GeSn3PO7 (Pmm2, orthorhombic) (mid pair) was studied in DFT (LDA), where its calculated occupied-unoccupied gap equals 0.000 eV.
wurtzite ZnSe (P63mc) was studied in r²SCAN+D4, where its calculated smallest direct gap equals 1.919 eV. In the lab, it shows a band gap of 2.8 eV (wurtzite, 300 K, direct).
Within r²SCAN+D3(BJ)-ATM, In2AlN3 (Cm, monoclinic) is found to have an atomic volume of 13.6 Å3/atom.
A (001) slab of ScAlN2 (I41/amd, tetragonal) (4.2 Å slab) was studied in LAK, where its ionisation energy equals 3.80 eV.
A (11-20) film of CaSi2 (about 8 Å thick, with Ba for the outermost Ca) was studied in DFT-r2SCAN, where its work function φ equals 2.86 eV.
Within DFT-PBE, Ge_Si[0] (site 3 of 3) in Ge4Si3C (P3m1, trigonal) (32-atom simulation cell, with respect to the elemental phases) is found to have a formation energy of 0.05 eV.
A (11-20) slab of cobalt aluminide (R-3m, rhombohedral) (6.8 Å slab) was studied in DFT-PBE, where its D(E) averaged from about 0.2 eV below to about 0.2 eV above E_F equals 0.981 states/eV per atom, its spin polarization around the Fermi energy equals -39.11 % and its highest spin magnetic moment among all atomic sites equals 1.123 μ_B.
A (001) slab of rock salt yttrium nitride (Fm-3m, cubic) (12.1 Å slab) was studied in BLYP, where its conduction band minimum below the vacuum level equals 2.31 eV.